ScIn2N3 (P3m1) (+2% biaxial strain in the (0001) plane) was studied in PET-MAD-S 1.6 (machine-learned potential), where its volume equals 15.7 Å³ per atom. YCuP (P-62m) was studied in PET-OMat-S (machine-learned potential), where its volume equals 17.3 Å³ per atom.